First-principles data

[DFT-r2SCAN] Hf3Zr4TaN8 (P3m1, #156), O-for-N substitution (site 3 of 8), x_O = 4.17%: density of states within about 0.4 eV of the Fermi level = 0.270 states/eV per atom
[optB86b-vdW] BaPd4Ge4 (I4/m, #87), (101) face, 8.3 Å slab (remark: doubtful: it includes the strain energy of another functional's geometry): surface energy = 1.01 J/m2
[MS0] ordered In0.8Ga0.2As (I-4, #82), (100) face, 9.5 Å slab: electron affinity = 3.77 eV
[r2SCAN+D3(BJ)-ATM+SOC] HfZrTi3N5 (R3m, #160), neutral Hf vacancy, calculated in a cell of 40 atoms: density of states within about 0.4 eV of the Fermi level = 0.353 states/eV per atom
[rVV10] PVS4 (C2/m, #12): net moment = 0.03 μB/atom
[DFT-PBEsol] sellaite (MgF2), Bi-for-Mg substitution, 1 of 8 replaced: net spin moment of the cell = 1 μB
[PBEsol+DMFT] cubic perovskite SrFeO3 (Pm-3m), Ge substituting for Fe, 25% Ge: largest lasting moment of a d shell in the paramagnet = 3.750 μB, largest instantaneous moment of a d shell = 3.911 μB
[GW (G₀W₀@r2SCAN)] K3ScH5F (P1, #1): calculated band gap = 6.43 eV